[DD-RSH-CAM] alpha-diarsenic triselenide, Ni_i defect (remark: this charge state isn't settled): distance from the Ni atom to its nearest neighbour, Se (charge +2) = 2.58 Å, distance from the Ni atom to its nearest neighbour, Se (charge +1) = 2.55 Å, distance from the Ni atom to its nearest neighbour, As (charge -2) = 2.43 Å